Simulation summary

Formula & Case & Theory & Remark & Quadrupole coupling C_Q of ¹¹⁵In [MHz] & Field-gradient asymmetry η \\
\hline
amorphous InGaZnO$_{4}$ with a low mass density of 4.75 g cm⁻³ & In atom (bonded to 5 O; 3.22 Å from the defect) at interstitial H (charge +1; as a hydroxyl; nearest metals In at 2.7 Å, In at 2.8 Å, Zn at 2.9 Å, In at 3.2 Å and In at 3.6 Å) & r2SCAN & such values missed their lab check, which had only other elements; a learned potential made the glass; includes a lasting rearrangement of the glass & 343 & 0.15 \\